First-principles data

rhombohedral Bi₄Co₆O₁₉ (No. 146); r2SCAN+U; V/N: 10.8 Å³ per atom
tetragonal TaNi₄Al₅ (No. 123); DFT-r2SCAN; V/N: 12.7 Å³ per atom
triclinic RhClF₈ (No. 2); r2SCAN+rVV10; V/N: 13.4 Å³ per atom
monoclinic CaFeSiO₄·H₂O (No. 9); r2SCAN+U; V/N: 10.9 Å³ per atom
rhombohedral Ag₄PbP₁₀ (No. 160); DFT-r2SCAN; V/N: 21.2 Å³ per atom
rhombohedral CaLa₂Ir (No. 160); DFT-r2SCAN; V/N: 37.9 Å³ per atom
cubic SrPdSi (No. 198); DFT-r2SCAN; V/N: 23.2 Å³ per atom
tetragonal La₂Pt₄CuGe₃ (No. 115); DFT-r2SCAN; V/N: 19.2 Å³ per atom
tetragonal Ti₂RuRh (No. 123); DFT-r2SCAN; V/N: 14.6 Å³ per atom
monoclinic BaLaAuSe₃ (No. 11); r2SCAN+rVV10; V/N: 29.5 Å³ per atom
triclinic CuAuSn₃ (No. 2); DFT-r2SCAN; V/N: 21.7 Å³ per atom
tetragonal Y₃Pt₁₂Al (No. 123); DFT-r2SCAN; V/N: 16.6 Å³ per atom
rhombohedral Ba₂Pd₂Al (No. 166); r2SCAN+rVV10; V/N: 31.9 Å³ per atom
orthorhombic Mg₈RuIn₂ (No. 71); DFT-r2SCAN; V/N: 21.2 Å³ per atom
orthorhombic CsCaInO₃ (No. 63); DFT-r2SCAN; V/N: 17.6 Å³ per atom
monoclinic Ca₂Mg₃Cu₂Ga (No. 8); DFT-r2SCAN; V/N: 21.9 Å³ per atom
tetragonal NaZn₂GaS₄ (No. 121); DFT-r2SCAN; V/N: 21.2 Å³ per atom
trigonal Cs₃PmNb₂O₈ (No. 164); DFT-r2SCAN; V/N: 21.2 Å³ per atom
rhombohedral Sc₂Ru₃Ga (No. 166); DFT-r2SCAN; V/N: 16.4 Å³ per atom
monoclinic Li₃TbY₂Se₆ (No. 12); DFT-r2SCAN; V/N: 23.2 Å³ per atom
rhombohedral Sc₄Rh₂Pd (No. 166); DFT-r2SCAN; V/N: 18.9 Å³ per atom
tetragonal LiSrMgAu₂ (No. 119); DFT-r2SCAN; V/N: 22.7 Å³ per atom
rhombohedral BaPdZnAl (No. 160); DFT-r2SCAN; V/N: 24.9 Å³ per atom
Ca2MnAsO6 (P21/m); r2SCAN+U; V/N: 10.8 Å³ per atom
RaSbO2I (Cmcm); r2SCAN+rVV10; V/N: 25.7 Å³ per atom
tetragonal MnNi₆Al (No. 123); DFT-r2SCAN; V/N: 11.1 Å³ per atom
monoclinic Sr₂AgBiO₆ (No. 14); DFT-r2SCAN; V/N: 15.0 Å³ per atom
Ag3TeSe4 (C2/m); DFT-r2SCAN; V/N: 22.5 Å³ per atom
orthorhombic Ag₂SbBS₄ (No. 31); DFT-r2SCAN; V/N: 20.5 Å³ per atom
monoclinic lithium nickel orthosilicate (No. 7); r2SCAN+U; V/N: 10.2 Å³ per atom
Ag3Au13 (Amm2); DFT-r2SCAN; V/N: 17.5 Å³ per atom
trigonal Cs₃Ag(SeO₄)₂ (No. 164); DFT-r2SCAN; V/N: 19.6 Å³ per atom